{"formula": "Si(111) with a monolayer of H (one on each outermost Si atom)", "case": "etch step (*Si)SiH2(OH) + H(g) → *Si• + SiH3(OH)(g) (H• breaking the last Si-Si back bond), 1.15 nm² cell", "xc": "rev-vdW-DF2//r²SCAN+rVV10", "remark": "not checked against measurements", "reaction energy (from the separated reactants to the separated products) [eV]": -0.99}
{"formula": "reaction Al(C2H5)2* + RhCl(CO)2* → Al(C2H5)2Cl* + Rh(CO)2* on the Al/Rh-terminated RhAl(110) surface", "xc": "rev-vdW-DF2", "remark": "this method puts whole depositions too far uphill", "reaction energy (each species adsorbed separately) [eV]": -0.80}
{"formula": "the reaction Ir(MeCp)(chd)* + O* → Ir(cyclo[C(CH2)CHCHCHCH])(chd)* + OH* on Ir(111)", "case": "chd: 1,3-cyclohexadiene", "xc": "RPBE//rev-vdW-DF2", "remark": "this method puts whole depositions too far uphill", "reaction energy (each species adsorbed separately) [eV]": -1.51}
{"formula": "reaction Ti(N(CH3)2)3(NH3)(Cp)* → Ti(N(CH3)2)3(NH2)(Cp)* + H* on N/Ti-terminated TiN(100)", "xc": "RPBE//rev-vdW-DF2", "remark": "this method puts whole depositions too far uphill", "reaction energy (each species adsorbed separately) [eV]": 0.09}